Computed values

Crystal; Symmetry; Method; Result; experiment
Tl6SeI4; P4/mnc; DFT (PBEsol); formation energy from the elements -0.52 eV per atom; formation enthalpy -609.7 kJ/mol (298 K, EMF)
rhodochrosite (MnCO₃); R3̄c; optB86b-vdW; "lattice constant a 4.776 Å; unit-cell edge length c 15.460 Å"; a = 4.74 Å (rhodochrosite)